Calculated properties

With r²SCAN+rVV10, we obtain for C8H8N6NiS2 (space group P2_1/c, No. 14) an elastic constant (C44) of 6.6 GPa, an elastic constant (C55) of 6.0 GPa, an elastic constant (C66) of 7.2 GPa, an elastic constant (C15) of 5.6 GPa, an elastic constant (C25) of -1.6 GPa and an elastic constant (C35) of -0.7 GPa. With r2SCAN, we obtain for La3Au2Ga4 (space group C2/m) an elastic constant (C11) of 128 GPa, an elastic constant (C12) of 54.7 GPa, an elastic constant (C13) of 41.7 GPa, an elastic constant (C22) of 149 GPa, an elastic constant (C23) of 51.2 GPa and an elastic constant (C33) of 124 GPa.